{"compound": "NaLiSe", "space_group": "F-43m", "system": "(110) surface, 4.6 Å film", "method": "PBE", "remark": "doubtful: the cells may differ in a second way, such as a distortion that only some of them made, so their differences needn't come from the stated change", "surface energy σ [J/m²]": 0.25}
{"compound": "B19 IrW(001)", "space_group": "Pmma", "system": "4.9 Å slab", "method": "optB86b-vdW", "remark": "doubtful: it includes the strain energy of another functional's geometry", "surface energy σ [J/m²]": 2.86}